HISS predicts that a normal Si-N bond near the interface of a nitrided SiO2 layer on the polar faces of 4H-SiC (1.6 Å into the amorphous SiO2 from interface 1, the Si face, (0001), of 4H-SiC against nitrided SiO2, total charge 0, reaction: Si-N + H2 → Si-H + H-N) (remark: one path at one site in one model; may include a change elsewhere in the stack; not checked against measurements) has an energy of the initial state relative to the neutral site alone and H2 in the gas of 0.03 eV, an energy of the transition state relative to the neutral site alone and H2 in the gas of 2.37 eV and an energy of the final state relative to the neutral site alone and H2 in the gas of 0.81 eV. HISS gives HfO2/Si(001) interface with a nearby oxygen vacancy (1.0 Å into the amorphous HfO2 from interface 2, the lower (001) face of Si against HfO2, total charge 0, reaction: the O vacancy + H2 → 2 H on its cations) (remark: one path at one site in one model; the H2 is bound to the site; may include a change elsewhere in the stack; not checked against measurements) an energy of the initial state relative to the neutral site alone and H2 in the gas of 0.64 eV, an energy of the transition state relative to the neutral site alone and H2 in the gas of 0.74 eV and an energy of the final state relative to the neutral site alone and H2 in the gas of -0.76 eV.